K<sub>2</sub>MgSe<sub>2</sub> (Ibam) by HSE06 hybrid DFT -> calculated minimum direct energy gap 3.66 eV, calculated E<sub>gap</sub> with SO coupling 3.40 eV
CuMgHgAlTe<sub>4</sub> (I-4) by r2SCAN with spin-orbit coupling -> r²SCAN linear spin-splitting constant α<sub>CBM</sub> 0.09 eV Å, Rashba-like share of the spin pattern at the bottom of the conduction band (r2SCAN meta-GGA) 0.00 %, proportion of conduction band edge spin polarization along one axis, r2SCAN meta-GGA 50 %, r²SCAN-calculated overall uniaxial share of spin polarisation at the conduction band edge 50 %, valley splitting energy at the top of the valence band with the r2SCAN meta-GGA 0.000 meV